Computed values

formula, space group, theory, remark, energy of formation [eV/atom], experiment
holmium vanadate, No. 141, r2SCAN+D3, -, -3.33, -
chromic bromide, No. 148, revTPSS, it relaxed far from the starting structure, -0.86, formation enthalpy = -433 kJ/mol (298 K)
CsGeB3O7, No. 33, HSEsol, -, -2.39, -
WAl4, No. 8, "HSE06, corrected for spin-orbit coupling", -, -0.18, -